We ran r2SCAN on Hf1 Sb1 (#198) and found that its unscreened intraband plasma energy is 4.10 eV, its first (lowest) plasmon energy is 18.01 eV, its solar absorptivity of the opaque material is 50 %, its luminous transmittance of a 10 nm thick film is 25 % and its mean ε2 over 800–2500 nm (interband only, no Drude term) is 17.

When Ba2 S3 Sb1 (#71) is calculated with r2SCAN+rVV10, the bare plasma frequency ωpl is 2.78 eV, the rms Fermi velocity ⟨v_F²⟩^(1/2) is 6.77 ×10⁵ m/s, the resistivity–mean free path product (ρλ) is 45.1 ×10⁻¹⁶ Ω m², the minimum unscreened plasma frequency is 0.23 eV, the ωp,max is 3.43 eV and the resistivity–mean free path product along the best axis is 28.2 ×10⁻¹⁶ Ω m².

We ran HSE06 on Na3Mn2NpS6 (C2/m) and found that its calculated E_gap is 0.00 eV.

When the 119Sn Mössbauer spectrum of CsRbSn2Cl6 (C2/c) is calculated with r2SCAN+rVV10, the Sn IS vs. CaSnO₃ or SnO₂ is 3.41 mm/s, the Mössbauer quadrupole splitting of tin is 1.39 mm/s, the EFG tensor eigenvalue Vzz for Sn is -16.7 ×10²¹ V/m² and the electric field gradient asymmetry η at the tin nucleus is 0.09.

When Ag3 Sb1 Se6 Y2 (#12) is calculated with r2SCAN, the mean Bader charge on silver atoms is 0.42 e, the mean Bader charge on yttrium atoms is 1.96 e, the mean Bader charge on antimony atoms is 1.02 e and the mean Bader charge on selenium atoms is -1.04 e.

We ran r2SCAN+U+rVV10 on MnUI6 (P-31m) and found that its E_above_hull is 3 meV atom⁻¹, its crystallographic density Dx is 5.35 g/cc and its SOC-corrected formation energy is -0.962 eV atom⁻¹.

When As4 La2 Nb1 Rh3 (#115) is calculated with r2SCAN, the net spin moment is 0.09 μB per atom.

When NiMn2Se5 (Cmcm) is calculated with r2SCAN+rVV10, the shortest Ni–Se distance is 2.26 Å and the shortest Mn–Se distance is 2.47 Å.

When Sr5Pt19 (R-3m) is calculated with r2SCAN, the density of states at the Fermi level with spin-orbit coupling is 0.57 per eV per atom.

When P2 Se6 Ta1 (#146) is calculated with r2SCAN+rVV10, the modulus of rigidity is 16.8 GPa, the elastic modulus is 39.4 GPa, the lateral contraction ratio ν is 0.17, the crystallographic density Dx is 5.32 g/cc, the bulk modulus B is 18.5 GPa and the universal elastic anisotropy index is 1.5.

When Er2 La1 Na3 Te6 (#12) is calculated with r2SCAN+rVV10, the 5p orbital population per Te atom (occupied states) is 4.8 and the tellurium 5p band centre (filled states only, valence band top at zero) is -1.70 eV.

We ran r2SCAN on B2 Li3 Lu1 O6 (#14) and found that its splitting of the top two valence bands is 0.00 eV.

We ran r2SCAN on 121Sb Mössbauer spectroscopy of Pd12 Sb3 Ti1 (#123) and found that its mean isomer shift δ with respect to InSb is 0.73 mm/s.

When Ag2 O5 Sr3 (#71) is calculated with r2SCAN, the elastic modulus c11 is 139 GPa, the elastic modulus c12 is 29.3 GPa, the elastic modulus c13 is 38.3 GPa, the elastic modulus c22 is 244 GPa, the elastic modulus c23 is 104 GPa and the elastic modulus c33 is 238 GPa.

When AuRh5Se8 (F-43m) is calculated with r2SCAN, the mean Bader charge on gold atoms is 0.04 e, the mean Bader charge on rhodium atoms is 0.30 e and the mean Bader charge on selenium atoms is -0.19 e.

We ran r2SCAN on Bi2 In8 Rh1 (#8) and found that its Rh-4d N(EF) per eV per Rh atom is 0.49, its In-5s N(EF) per eV per In atom is 0.12, its In-5p N(EF) per eV per In atom is 0.30, its Bi-6s N(EF) per eV per Bi atom is 0.048 and its Bi-6p N(EF) per eV per Bi atom is 0.49.